{"formula": "Mg3RhAg2", "sg": "P4/mmm", "case": "Au substituting for Mg (13-fold site), 1 in 12", "xc": "r2SCAN", "substitution energy [eV]": 0.7}
{"formula": "Al5CoCu2Ru2", "sg": "P4mm", "case": "Fe-on-Co substitution, 1 in 4", "xc": "r2SCAN", "remark": "doubtful", "substitution energy [eV]": 0.7}